Computed values

SevenNet-0 (machine-learned potential) gives PtHf$_2$Ge$_2$ in C2/m a volume of 18.1 Å³/atom.

r²SCAN gives Ta3TiP4 in C2 a volume of 15.7 Å³/atom.

r²SCAN+rVV10 gives nickel-site cobalt (CoNi) in NiCuSrP$_2$ in I$\bar{4}$m2 (sublattice concentration 1/5) a substitution energy of 0.58 eV.

PET-OMat-S (machine-learned potential) predicts that neutral interstitial bromine ($\mathrm{Br_{i}}$) in MnCuBr$_6$ in C2/m (relative to the pure elements, supercell of 24 atoms) (remark: doubtful: it includes the strain energy of another functional's geometry) has a formation energy of 0.81 eV.

vdW-DF3-opt2 gives the (010) Mo$_3$WNb$_2$ surface in Cmmm (20.2 Å thick) (remark: doubtful: it includes the strain energy of another functional's geometry) a surface energy of 3.08 J/m2.

r²SCAN predicts that Au$_5$PdCa$_6$ in Cmmm has a theoretical band gap of 0.00 eV.

HSE gives the (010) surface of iron(II) diphosphate (Fe$_2$P$_2$O$_7$) in P2$_1$/c (14.7 Å thick) a largest spin moment on one atom of 3.605 μB.

HSEsol+SOC predicts that the (100) HgCu$_2$SiS$_4$ surface in I$\bar{4}$2m (5.4 Å thick) has an electron affinity of 4.68 eV.

r²SCAN+SOC gives gallium-site indium (InGa) (site 1 of 3) in Ga$_4$ZnAu$_3$La$_2$ in P$\bar{4}$m2 (sublattice concentration 1/16) (remark: doubtful: it includes the strain energy of another functional's geometry) a substitution energy of 0.27 eV.

PET-OMat-S (machine-learned potential) gives the (111) surface of Mn8N in Fm-3m (4.1 Å film) a surface energy of 2.53 J/m2.

rev-vdW-DF2 gives SnGe3Te4 in Cmc21 a density of 6.039 g/cm³, a mean distance to the nearest neighbour of 2.811 Å, a lattice constant a of 8.566 Å, a lattice constant b of 9.136 Å, a lattice constant c of 11.90 Å and a mean distance from Sn to its 3 nearest neighbours of 3.018 Å.

r²SCAN gives silver-site gold (AuAg) (site 2 of 3) in Ag$_5$Pt in P$\bar{6}$m2 (sublattice concentration 1/20) a substitution energy of -0.21 eV.